First-principles data

[MACE-MPA-0 (machine-learned potential)] Li2ScSbS4 [C2/m, No. 12]: compression modulus = 50 GPa